Simulation summary

Crystal, Space group, Functional, Formation energy [eV per atom]
RbK3S2, P-4m2, HSE, -1.1